r²SCAN gives TiMnAl2 [P4/mmm] a shear modulus of 71 GPa and a Young's modulus of 173 GPa.

r²SCAN predicts that orthorhombic LaPt4Hg [Cmmm] has a shear modulus of 51 GPa and a Young's modulus of 137 GPa.